compound  case  method  remark  C_Q(⁷¹Ga) [MHz]  asymmetry parameter η of the electric field gradient tensor
amorphous InGaZnO₄  Ga atom (bonded to 5 O; to 6 O without the defect; 2.93 Å from the defect) at interstitial H (charge +1; as a hydroxyl; nearest metals In at 2.4 Å, In at 2.6 Å, Ga at 2.9 Å, In at 3.0 Å and Ga at 3.1 Å)  r²SCAN  such values missed their lab check; a learned potential made the glass  -15.3  0.21
amorphous In-Ga-Zn oxide (In:Ga:Zn = 1:3:2)  Ga atom (bonded to 3 O and 1 H; to 4 O without the defect; 1.74 Å from the defect) at an O vacancy holding one H (charge +1; as H on metal; the missing O was bonded to 1 In and 2 Ga; nearest metals Ga at 1.9 Å, Ga at 1.9 Å, In at 2.7 Å, Zn at 3.4 Å and In at 3.5 Å)  r²SCAN  such values missed their lab check; a learned potential made the glass  27.2  0.14
amorphous gallium zinc oxide with an atomic Ga:Zn ratio of 5:1  Ga atom (bonded to 4 O; 3.33 Å from the defect) at interstitial H (charge -1; as a hydroxyl; nearest metals Ga at 2.3 Å, Ga at 2.4 Å, Ga at 2.4 Å, Ga at 2.9 Å and Ga at 3.0 Å)  r²SCAN  such values missed their lab check; a learned potential made the glass; metals trap two of the electrons, and in HSE06 such forms are almost never as stable as charge +1  17.5  0.49
a-InGaZnO (In:Ga:Zn = 2:2:1)  Ga atom (neighbours O at 1.83, 1.86, 1.86 and 1.86 Å; nearest metal Zn at 2.87 Å; 2.44 Å from the defect) at interstitial H (charge +1; as a hydroxyl; nearest metals Ga at 2.4 Å, In at 2.5 Å, Zn at 2.8 Å, Ga at 2.9 Å and In at 3.4 Å)  HSE06 on r2SCAN geometries  such values missed their lab check; a learned potential made the glass  -13.1  0.26